Relaxed structures from a DFT study of Sb on Al's site at the Al core of the 30° Shockley partial in AlSb (F-43m)

They can include metastable forms and reference structures, such as a clean host or a free molecule. Learned potentials proposed many of the starting structures, and made any amorphous part.

The defect in the perfect supercell (Al287Sb289, charge +2), relaxed in r2SCAN:
576
Lattice="22.7057 -21.4071 0 22.7057 21.4071 0 0 0 17.4789" pbc="T T T"
Sb 22.709 -18.727 0
Al 25.233 -17.839 0
Sb 17.661 -15.161 -0.001
Sb 25.228 -15.163 0
Al 20.184 -14.27 0
Al 27.75 -14.276 0.001
Sb 12.615 -11.596 -0.001
Sb 20.183 -11.595 -0.001
Sb 27.745 -11.598 0
Al 15.138 -10.704 0
Al 22.704 -10.703 0
Al 30.264 -10.713 0.011
Sb 15.137 -8.029 0
Sb 22.703 -8.028 0
Al 10.095 -7.138 0
Al 17.659 -7.137 0
Al 25.221 -7.133 0.001
Sb 10.093 -4.462 0
Sb 17.659 -4.462 0
Sb 25.221 -4.458 0
Sb 32.77 -4.441 0.003
Sb 40.384 -4.441 0.018
Al 5.054 -3.568 0
Al 12.616 -3.573 0
Al 20.18 -3.569 0
Al 27.737 -3.56 0.003
Sb 5.048 -0.893 0
Sb 12.615 -0.896 0
Sb 20.181 -0.893 0
Sb 27.744 -0.887 0
Sb 42.896 -0.883 0.002
Al 0.012 0.007 0
Al 7.572 -0.005 0
Al 15.137 -0.008 0
Al 22.701 0 0
Al 30.262 0.01 0.003
Al 37.849 0.013 0.01
Sb 7.568 2.672 0
Sb 15.138 2.67 0.001
Sb 22.705 2.675 0
Sb 30.271 2.682 0
Sb 37.844 2.683 0
Al 10.091 3.555 0
Al 17.66 3.556 0.001
Al 25.226 3.569 0
Al 32.792 3.574 0.001
Al 40.37 3.573 0.001
Sb 10.086 6.235 0.002
Sb 17.665 6.236 0.003
Sb 25.23 6.244 0
Sb 32.797 6.246 0
Al 12.611 7.102 0.003
Al 20.189 7.125 0
Al 27.752 7.137 0
Al 35.32 7.138 0
Sb 12.603 9.789 0.018
Sb 20.194 9.805 0.003
Sb 27.754 9.812 0
Al 22.719 10.702 0
Al 30.278 10.704 0
Sb 22.716 13.378 0.003
Sb 30.277 13.379 0
Al 25.242 14.274 0.001
Sb 25.235 16.948 0.001
Al 20.215 17.855 0.003
Al 32.754 -7.102 0.073
Al 35.273 -3.539 0.074
Sb 15.223 13.32 0.144
Al 21.45 -17.835 2.185
Sb 21.445 -15.161 2.185
Sb 29.009 -15.167 2.186
Al 16.4 -14.269 2.185
Al 23.968 -14.271 2.185
Sb 16.399 -11.595 2.184
Sb 23.965 -11.596 2.184
Sb 31.526 -11.604 2.191
Al 11.354 -10.704 2.184
Al 18.921 -10.703 2.184
Al 26.485 -10.704 2.187
Sb 11.354 -8.029 2.185
Sb 18.921 -8.028 2.184
Sb 26.484 -8.029 2.184
Sb 34.045 -8.041 2.205
Al 13.877 -7.138 2.185
Al 21.441 -7.135 2.185
Al 28.999 -7.129 2.195
Sb 6.311 -4.461 2.185
Sb 13.876 -4.463 2.185
Sb 21.441 -4.46 2.185
Sb 29.001 -4.456 2.186
Sb 36.591 -4.441 2.205
Al 8.834 -3.571 2.185
Al 16.398 -3.572 2.185
Al 23.96 -3.565 2.186
Al 31.513 -3.551 2.204
Al 39.117 -3.546 2.203
Sb 1.266 -0.889 2.185
Sb 8.831 -0.895 2.185
Sb 16.398 -0.896 2.185
Sb 23.963 -0.891 2.185
Sb 31.529 -0.882 2.186
Sb 39.11 -0.879 2.19
Al 3.791 0 2.185
Al 11.354 -0.007 2.185
Al 18.92 -0.005 2.185
Al 26.482 0.005 2.186
Al 34.049 0.011 2.194
Al 41.638 0.011 2.188
Sb 3.785 2.675 2.185
Sb 11.352 2.67 2.186
Sb 18.922 2.673 2.186
Sb 26.487 2.679 2.185
Sb 34.058 2.681 2.183
Sb 41.63 2.682 2.186
Al 6.308 3.562 2.186
Al 13.875 3.554 2.186
Al 21.444 3.564 2.185
Al 29.008 3.573 2.186
Al 36.581 3.574 2.186
Sb 13.876 6.234 2.189
Sb 21.447 6.241 2.186
Sb 29.013 6.246 2.185
Sb 36.582 6.246 2.184
Al 8.825 7.123 2.188
Al 16.398 7.118 2.184
Al 23.97 7.134 2.185
Al 31.535 7.138 2.185
Sb 16.408 9.808 2.199
Sb 23.971 9.811 2.186
Sb 31.537 9.812 2.184
Al 11.337 10.685 2.202
Al 18.936 10.695 2.184
Al 26.496 10.704 2.185
Sb 18.93 13.374 2.199
Sb 26.494 13.379 2.186
Al 21.462 14.278 2.185
Al 29.019 14.271 2.185
Sb 21.453 16.951 2.189
Al 23.981 17.844 2.186
Al 36.534 -7.101 2.252
Sb 22.708 -18.729 4.37
Al 25.232 -17.839 4.37
Sb 17.661 -15.16 4.369
Sb 25.227 -15.164 4.37
Al 20.184 -14.269 4.37
Al 27.749 -14.275 4.371
Sb 12.615 -11.595 4.369
Sb 20.183 -11.595 4.369
Sb 27.746 -11.598 4.37
Al 15.138 -10.704 4.369
Al 22.704 -10.703 4.37
Al 30.263 -10.707 4.375
Sb 15.138 -8.029 4.369
Sb 22.703 -8.028 4.369
Sb 30.264 -8.03 4.373
Al 10.094 -7.138 4.37
Al 17.66 -7.137 4.37
Al 25.222 -7.133 4.37
Al 32.776 -7.126 4.387
Sb 10.093 -4.462 4.37
Sb 17.659 -4.462 4.37
Sb 25.222 -4.458 4.37
Sb 32.79 -4.454 4.373
Sb 40.375 -4.452 4.376
Al 5.053 -3.568 4.37
Al 12.616 -3.572 4.37
Al 20.18 -3.569 4.37
Al 27.739 -3.561 4.373
Al 35.305 -3.55 4.387
Sb 5.048 -0.893 4.37
Sb 12.615 -0.896 4.37
Sb 20.181 -0.893 4.37
Sb 27.746 -0.888 4.37
Sb 35.32 -0.881 4.372
Sb 42.894 -0.886 4.371
Al 0.009 0.005 4.37
Al 7.572 -0.004 4.37
Al 15.137 -0.007 4.37
Al 22.702 0 4.37
Al 30.264 0.01 4.373
Al 37.843 0.013 4.375
Sb 7.568 2.672 4.37
Sb 15.137 2.67 4.371
Sb 22.705 2.676 4.37
Sb 30.272 2.681 4.37
Sb 37.845 2.683 4.37
Al 10.091 3.558 4.37
Al 17.659 3.561 4.369
Al 25.226 3.569 4.37
Al 32.794 3.573 4.37
Al 40.369 3.574 4.37
Sb 10.088 6.237 4.371
Sb 17.661 6.242 4.371
Sb 25.229 6.245 4.37
Sb 32.798 6.246 4.369
Al 12.609 7.121 4.372
Al 20.185 7.131 4.37
Al 27.752 7.137 4.37
Al 35.321 7.138 4.369
Sb 12.611 9.802 4.376
Sb 20.187 9.81 4.373
Sb 27.753 9.812 4.37
Al 15.128 10.693 4.378
Al 22.712 10.703 4.37
Al 30.277 10.703 4.37
Sb 15.148 13.373 4.381
Sb 22.709 13.379 4.371
Sb 30.276 13.378 4.37
Al 17.668 14.284 4.377
Al 25.236 14.274 4.369
Sb 25.234 16.948 4.37
Al 20.196 17.85 4.372
Al 21.449 -17.835 6.554
Sb 21.445 -15.162 6.554
Sb 29.01 -15.167 6.554
Al 16.4 -14.268 6.554
Al 23.967 -14.271 6.554
Sb 16.399 -11.595 6.554
Sb 23.964 -11.596 6.554
Sb 31.53 -11.601 6.554
Al 11.355 -10.704 6.554
Al 18.922 -10.703 6.554
Al 26.483 -10.704 6.554
Al 34.046 -10.71 6.554
Sb 11.354 -8.029 6.554
Sb 18.921 -8.028 6.554
Sb 26.483 -8.028 6.554
Sb 34.055 -8.032 6.554
Al 13.877 -7.138 6.554
Al 21.442 -7.135 6.554
Al 28.998 -7.131 6.554
Al 36.567 -7.125 6.554
Sb 6.31 -4.461 6.554
Sb 13.876 -4.462 6.554
Sb 21.441 -4.46 6.554
Sb 29.005 -4.457 6.554
Sb 36.585 -4.454 6.554
Al 8.834 -3.571 6.554
Al 16.398 -3.572 6.554
Al 23.96 -3.566 6.554
Al 31.52 -3.556 6.554
Al 39.107 -3.553 6.554
Sb 1.266 -0.89 6.554
Sb 8.831 -0.895 6.554
Sb 16.398 -0.895 6.554
Sb 23.964 -0.891 6.554
Sb 31.531 -0.885 6.554
Sb 39.108 -0.883 6.554
Al 3.79 0 6.554
Al 11.354 -0.007 6.554
Al 18.919 -0.003 6.554
Al 26.483 0.004 6.554
Al 34.05 0.013 6.554
Al 41.634 0.009 6.554
Sb 3.785 2.675 6.554
Sb 11.352 2.67 6.554
Sb 18.921 2.676 6.554
Sb 26.488 2.678 6.554
Sb 34.058 2.683 6.554
Sb 41.63 2.681 6.554
Al 6.308 3.563 6.554
Al 13.874 3.557 6.554
Al 21.443 3.566 6.554
Al 29.009 3.573 6.554
Al 36.581 3.575 6.554
Sb 13.875 6.236 6.554
Sb 21.445 6.243 6.554
Sb 29.013 6.246 6.554
Sb 36.583 6.247 6.554
Al 8.825 7.127 6.554
Al 16.396 7.126 6.554
Al 23.969 7.135 6.554
Al 31.536 7.137 6.554
Sb 16.402 9.807 6.554
Sb 23.969 9.812 6.554
Sb 31.538 9.811 6.554
Al 18.925 10.702 6.554
Al 26.494 10.704 6.554
Sb 18.928 13.379 6.554
Sb 26.491 13.379 6.554
Al 21.453 14.277 6.554
Al 29.017 14.271 6.554
Sb 21.451 16.951 6.554
Al 23.977 17.844 6.554
Sb 22.708 -18.729 8.739
Al 25.232 -17.839 8.739
Sb 17.661 -15.16 8.739
Sb 25.227 -15.164 8.739
Al 20.184 -14.269 8.739
Al 27.749 -14.275 8.738
Sb 12.615 -11.595 8.739
Sb 20.182 -11.595 8.739
Sb 27.746 -11.598 8.738
Al 15.138 -10.704 8.739
Al 22.703 -10.703 8.739
Al 30.263 -10.707 8.734
Sb 15.138 -8.029 8.739
Sb 22.703 -8.028 8.74
Sb 30.264 -8.03 8.736
Al 10.094 -7.138 8.739
Al 17.66 -7.137 8.739
Al 25.222 -7.133 8.738
Al 32.776 -7.126 8.722
Sb 10.093 -4.462 8.739
Sb 17.659 -4.462 8.739
Sb 25.222 -4.458 8.739
Sb 32.79 -4.454 8.735
Sb 40.375 -4.453 8.732
Al 5.053 -3.568 8.739
Al 12.616 -3.572 8.739
Al 20.179 -3.569 8.739
Al 27.739 -3.561 8.736
Al 35.305 -3.55 8.721
Sb 5.048 -0.893 8.739
Sb 12.615 -0.896 8.739
Sb 20.181 -0.893 8.739
Sb 27.746 -0.888 8.739
Sb 35.32 -0.881 8.736
Sb 42.895 -0.886 8.737
Al 0.009 0.005 8.738
Al 7.572 -0.004 8.739
Al 15.137 -0.007 8.739
Al 22.702 0 8.739
Al 30.264 0.01 8.736
Al 37.843 0.013 8.734
Sb 7.568 2.672 8.739
Sb 15.137 2.671 8.738
Sb 22.705 2.676 8.739
Sb 30.272 2.681 8.739
Sb 37.845 2.683 8.738
Al 10.091 3.558 8.739
Al 17.659 3.561 8.74
Al 25.226 3.569 8.739
Al 32.794 3.573 8.739
Al 40.369 3.574 8.738
Sb 10.088 6.237 8.738
Sb 17.662 6.242 8.738
Sb 25.229 6.245 8.739
Sb 32.798 6.246 8.74
Al 12.609 7.121 8.736
Al 20.185 7.131 8.739
Al 27.752 7.138 8.739
Al 35.321 7.138 8.739
Sb 12.611 9.802 8.733
Sb 20.187 9.81 8.736
Sb 27.753 9.812 8.739
Al 15.128 10.693 8.731
Al 22.712 10.703 8.739
Al 30.277 10.703 8.739
Sb 15.149 13.372 8.728
Sb 22.709 13.379 8.737
Sb 30.276 13.378 8.738
Al 17.668 14.284 8.731
Al 25.236 14.274 8.74
Sb 25.234 16.948 8.738
Al 20.196 17.85 8.736
Al 21.45 -17.835 10.923
Sb 21.445 -15.161 10.924
Sb 29.009 -15.167 10.923
Al 16.4 -14.269 10.924
Al 23.968 -14.271 10.923
Sb 16.399 -11.595 10.924
Sb 23.965 -11.596 10.924
Sb 31.526 -11.604 10.918
Al 11.354 -10.704 10.924
Al 18.921 -10.703 10.924
Al 26.485 -10.704 10.922
Sb 11.354 -8.029 10.924
Sb 18.921 -8.028 10.924
Sb 26.484 -8.029 10.925
Sb 34.045 -8.041 10.904
Al 13.877 -7.138 10.924
Al 21.441 -7.135 10.924
Al 28.999 -7.129 10.914
Al 36.534 -7.101 10.856
Sb 6.311 -4.461 10.924
Sb 13.876 -4.463 10.924
Sb 21.441 -4.46 10.924
Sb 29.001 -4.456 10.923
Sb 36.591 -4.441 10.903
Al 8.834 -3.571 10.924
Al 16.398 -3.572 10.924
Al 23.96 -3.565 10.923
Al 31.513 -3.551 10.905
Al 39.117 -3.546 10.906
Sb 1.266 -0.889 10.923
Sb 8.831 -0.895 10.924
Sb 16.398 -0.895 10.924
Sb 23.963 -0.891 10.924
Sb 31.529 -0.882 10.923
Sb 39.11 -0.879 10.918
Al 3.791 0 10.924
Al 11.354 -0.007 10.924
Al 18.92 -0.005 10.924
Al 26.482 0.005 10.922
Al 34.049 0.011 10.914
Al 41.638 0.011 10.92
Sb 3.785 2.675 10.924
Sb 11.352 2.67 10.923
Sb 18.922 2.673 10.923
Sb 26.487 2.679 10.924
Sb 34.059 2.682 10.925
Sb 41.63 2.682 10.923
Al 6.308 3.562 10.923
Al 13.875 3.554 10.923
Al 21.444 3.564 10.924
Al 29.008 3.573 10.923
Al 36.581 3.574 10.922
Sb 13.876 6.234 10.919
Sb 21.447 6.241 10.922
Sb 29.013 6.246 10.924
Sb 36.582 6.246 10.924
Al 8.825 7.123 10.92
Al 16.398 7.118 10.924
Al 23.97 7.134 10.924
Al 31.535 7.138 10.924
Sb 16.408 9.808 10.91
Sb 23.971 9.811 10.922
Sb 31.537 9.812 10.924
Al 11.337 10.685 10.906
Al 18.936 10.695 10.925
Al 26.496 10.704 10.924
Sb 18.93 13.373 10.91
Sb 26.494 13.379 10.923
Al 21.462 14.278 10.924
Al 29.019 14.271 10.923
Sb 21.454 16.951 10.919
Al 23.981 17.844 10.923
Al 32.754 -7.102 13.035
Al 35.273 -3.539 13.034
Sb 15.223 13.319 12.963
Sb 22.709 -18.727 13.108
Al 25.233 -17.838 13.109
Sb 17.661 -15.161 13.109
Sb 25.228 -15.163 13.109
Al 20.184 -14.27 13.108
Al 27.75 -14.276 13.107
Sb 12.615 -11.595 13.109
Sb 20.182 -11.595 13.109
Sb 27.745 -11.598 13.108
Al 15.138 -10.704 13.109
Al 22.704 -10.703 13.109
Al 30.264 -10.713 13.098
Sb 15.137 -8.029 13.109
Sb 22.703 -8.028 13.109
Sb 30.255 -8.034 13.111
Al 10.095 -7.138 13.109
Al 17.659 -7.137 13.109
Al 25.221 -7.133 13.108
Sb 10.093 -4.462 13.109
Sb 17.659 -4.462 13.109
Sb 25.221 -4.458 13.109
Sb 32.771 -4.441 13.106
Sb 40.384 -4.441 13.09
Al 5.054 -3.568 13.109
Al 12.616 -3.573 13.109
Al 20.18 -3.569 13.109
Al 27.737 -3.559 13.105
Sb 5.048 -0.893 13.109
Sb 12.615 -0.896 13.109
Sb 20.181 -0.893 13.109
Sb 27.744 -0.887 13.108
Sb 35.321 -0.872 13.111
Sb 42.896 -0.883 13.107
Al 0.012 0.007 13.108
Al 7.572 -0.005 13.109
Al 15.137 -0.008 13.109
Al 22.701 0 13.108
Al 30.261 0.01 13.105
Al 37.849 0.013 13.098
Sb 7.568 2.672 13.108
Sb 15.138 2.67 13.108
Sb 22.705 2.676 13.108
Sb 30.271 2.682 13.108
Sb 37.844 2.683 13.108
Al 10.091 3.555 13.108
Al 17.66 3.556 13.108
Al 25.226 3.569 13.108
Al 32.792 3.574 13.108
Al 40.37 3.573 13.107
Sb 10.086 6.235 13.107
Sb 17.665 6.236 13.106
Sb 25.23 6.244 13.108
Sb 32.797 6.246 13.109
Al 12.611 7.102 13.106
Al 20.189 7.125 13.109
Al 27.752 7.137 13.109
Al 35.32 7.138 13.108
Sb 12.603 9.789 13.091
Sb 20.194 9.805 13.106
Sb 27.754 9.812 13.108
Al 15.134 10.612 13.114
Al 22.719 10.702 13.108
Al 30.278 10.704 13.109
Sb 22.716 13.378 13.106
Sb 30.277 13.379 13.108
Al 17.746 14.306 13.114
Al 25.242 14.274 13.108
Sb 25.235 16.948 13.108
Al 20.215 17.855 13.106
Al 21.45 -17.836 15.294
Sb 21.445 -15.162 15.293
Sb 29.01 -15.165 15.294
Al 16.4 -14.269 15.293
Al 23.967 -14.272 15.294
Sb 16.399 -11.595 15.294
Sb 23.965 -11.596 15.294
Sb 31.516 -11.6 15.294
Al 11.354 -10.704 15.294
Al 18.921 -10.703 15.294
Al 26.485 -10.704 15.294
Sb 33.886 -8.088 15.294
Sb 11.354 -8.029 15.294
Sb 18.92 -8.029 15.294
Sb 26.482 -8.028 15.294
Al 13.877 -7.138 15.294
Al 21.441 -7.135 15.294
Al 28.995 -7.125 15.294
Sb 36.579 -7.132 15.293
Sb 6.311 -4.461 15.294
Sb 13.876 -4.463 15.294
Sb 21.441 -4.46 15.294
Sb 28.998 -4.454 15.294
Sb 36.581 -4.275 15.293
Al 8.834 -3.571 15.294
Al 16.398 -3.572 15.294
Al 23.96 -3.565 15.294
Al 31.506 -3.547 15.294
Al 39.193 -3.539 15.293
Sb 1.267 -0.888 15.294
Sb 8.831 -0.895 15.294
Sb 16.398 -0.896 15.294
Sb 23.963 -0.891 15.294
Sb 31.525 -0.88 15.294
Sb 39.103 -0.872 15.294
Al 3.793 0.001 15.294
Al 11.354 -0.009 15.294
Al 18.92 -0.005 15.294
Al 26.482 0.005 15.294
Al 34.043 0.013 15.293
Al 41.644 0.009 15.294
Sb 3.786 2.677 15.294
Sb 11.352 2.669 15.294
Sb 18.922 2.673 15.294
Sb 26.487 2.679 15.294
Sb 34.057 2.683 15.293
Sb 41.628 2.681 15.293
Al 6.31 3.563 15.294
Al 13.876 3.551 15.294
Al 21.444 3.563 15.294
Al 29.008 3.573 15.294
Al 36.581 3.573 15.293
Sb 13.876 6.232 15.294
Sb 21.448 6.24 15.294
Sb 29.013 6.246 15.294
Sb 36.582 6.246 15.293
Al 8.828 7.118 15.294
Al 16.402 7.103 15.294
Al 23.971 7.133 15.294
Al 31.535 7.138 15.294
Sb 16.421 9.79 15.294
Sb 23.973 9.81 15.294
Sb 31.537 9.812 15.294
Al 11.355 10.611 15.294
Al 18.947 10.687 15.294
Al 26.497 10.704 15.294
Sb 18.95 13.367 15.294
Sb 26.494 13.379 15.294
Al 21.478 14.28 15.294
Al 29.019 14.271 15.294
Sb 21.456 16.952 15.294
Al 23.984 17.845 15.294
Sb 30.255 -8.034 17.476
Sb 35.321 -0.872 17.475
Al 15.134 10.612 17.474
Al 17.746 14.306 17.474
